Ba2Se3 (Cmc21), (010) surface, 8.8 Å film / HSE12 (remark: doubtful: it includes the strain energy of another functional's geometry) / γ$_{surf}$: 0.3 J/m^2